First-principles data

formula	system	functional	result
gas-phase ligand exchange Ti(N(CH3)2)2Cl2 + AlCl3 → Ti(N(CH3)2)Cl3 + Al(N(CH3)2)Cl2	-	ωB97X-D3(BJ)	Ti-Cl distance (new bond, first product) 2.20 Å; MBO(Ti–Cl) for the new bond in the first product 1.08; q$_{Hirshfeld}$(Ti) in product 1 0.43 e; length of the new aluminum–nitrogen bond in the second reaction product 1.75 Å; Mayer bond order (MBO) of the newly formed Al–N bond in the second product 1.25; q(Al) (Hirshfeld, second product) 0.55 e
metathesis reaction Ti(CH$_{3}$)$_{3}$Cl + Al(CH$_{3}$)$_{3}$ → Ti(CH$_{3}$)$_{4}$ + Al(CH$_{3}$)$_{2}$Cl in the gas phase	-	ωB97X-D3(BJ)	Ti–Cl bond distance (reacting bond, first reactant) 2.21 Å; Ti–Cl Mayer bond order in the first reactant (reacting bond) 1.05; Hirshfeld stockholder charge of the first reactant's titanium atom 0.52 e; second reactant's reacting Al–C bond length 1.96 Å; Mayer bond order in reactant 2 of the Al–C bond involved in the reaction 1.05; aluminum partial charge in reactant 2 (Hirshfeld scheme) 0.59 e
the transition state of the gas-phase protolysis TiCp(OH)Cl2 + H2O → TiCp(OH)2Cl + HCl	singlet path	ωB97X-D3(BJ)	Ti···Cl separation in the bond undergoing cleavage 3.24 Å; Ti-Cl Mayer bond order (breaking bond) 0.26; H···O separation in the bond undergoing cleavage 1.07 Å; H-O Mayer bond order (breaking bond) 0.66; distance between the Ti and O atoms of the bond being made 2.04 Å; BO_Mayer(Ti–O) of the forming bond 0.63
gas-phase protolysis Ti(NH2)2CpCl + NH3 → Ti(NH2)3Cp + HCl	-	ωB97X-D3(BJ)	Ti–Cl bond distance (reacting bond, first reactant) 2.27 Å; Ti–Cl Mayer bond order in the first reactant (reacting bond) 1.00; Hirshfeld stockholder charge of the first reactant's titanium atom 0.42 e; second reactant's reacting H–N bond length 1.01 Å; Mayer bond order in reactant 2 of the H–N bond involved in the reaction 1.00